Within transition-state theory on r²SCAN+rVV10, the reaction MoCl4* + H2 → MoHCl3* + HCl on amorphous Si3N4 with 4.3 NH2 and 4.3 NH per nm², carrying the product of N-H* + MoCl5 → N-MoCl4* + HCl (1.16 nm² cell, gas at 10 Pa) (remark: not checked against measurements; its edge-sharing tetrahedra may be unusually reactive; one patch of a glass that a learned potential made; the precursor's own reaction is doubtful; the slab has a lower form) is found to have an Arrhenius E_a of the reaction from the adsorbed state at 250 °C of 1.00 eV, a log10 of the attempt frequency for reaction from the adsorbed state in s⁻¹ at 250 °C of 9.6, a log10 of the first-order rate constant for reaction of the adsorbed species, in s⁻¹, at 250 °C of 0.0 and a log10 of the fraction of impinging molecules that react at 250 °C of -12.7.
The reaction O-H* + CoCp2 → O-Co(C5H5)* + CpH (CoCp2 = bis(cyclopentadienyl)cobalt) on a-SiO₂ (4.1 OH/nm²) (surface cell area 1.45 nm², p = 10 Pa) was studied in transition-state theory on r²SCAN+rVV10 (remark: this method missed its lab check on sticking probabilities; a spin crossing wasn't calculated; one patch of a glass that a learned potential made; other bonds change too; the slab has a lower form), where its Arrhenius E_a of the reaction from the adsorbed state at 250 °C equals 0.81 eV, its log10 of the attempt frequency for reaction from the adsorbed state in s⁻¹ at 250 °C equals 12.1, its log10 of the first-order rate constant for reaction of the adsorbed species, in s⁻¹, at 250 °C equals 4.3, its log10 of the rate constant of the reverse reaction in s⁻¹ at 250 °C equals 7.6 and its log10 of the fraction of impinging molecules that react at 250 °C equals -5.3.